Simulation summary

Experiment gives TiMgO3 (R-3) a formation enthalpy of -1576.2 kJ/mol. Calculations on geikielite (TiMgO₃) (R3̄) with GGA-PBE yield an energy of formation of -2.98 eV per atom.
With GGA-PBEsol, we obtain for WZrC₂ (P6̄m2) an energy of formation of -0.15 eV per atom.
With rSCAN, we obtain for 1T-TiSe₂ (P3̄m1) (remark: doubtful: it includes the strain energy of another functional's geometry) an energy of formation of -1.30 eV per atom.
Calculations on Mo₄Te₃S₅ (Cm) with r2SCAN+D3(BJ) yield an energy of formation of -0.75 eV per atom.
Experimentally, AsI3 (R-3) has a formation enthalpy of -58.2 kJ/mol, or -0.151 eV/atom (D0_5, trigonal, 298 K). With DFT-LDA, we obtain for AsI₃ (R3̄) (remark: doubtful: it includes the strain energy of another functional's geometry) an energy of formation of -0.59 eV per atom.
With GGA-PBE, we obtain for ZrTa2Ga9 (C2/m) (remark: doubtful: it includes the strain energy of another functional's geometry) an energy of formation of -0.27 eV per atom.
With GGA-PBE, we obtain for Zn₂Cu₅ (R3̄m) an energy of formation of -0.03 eV per atom.
Calculations on a sheet of TiBr₃ (P1̄) (1-layer slab) with PBE+D3(BJ) yield an energy of formation of -1.38 eV per atom.
With GGA-PBE, we obtain for BaGa2As2 (P21/c) an energy of formation of -0.66 eV per atom.
When HgS (P3221) is measured, the formation enthalpy is -58.2 kJ/mol, or -0.302 eV/atom (α (cinnabar), 298 K). Calculations on cinnabar (HgS) (P3₂21) with PET-OMAD-S+D3(BJ) (machine-learned potential) yield an energy of formation of -0.26 eV per atom.
Calculations on LaLuO3 (P3m1) with GGA-PBE yield an energy of formation of -3.48 eV per atom.
With GGA-PBEsol, we obtain for InBP₂ (P3m1) (remark: doubtful: it includes the strain energy of another functional's geometry) an energy of formation of 0.13 eV per atom.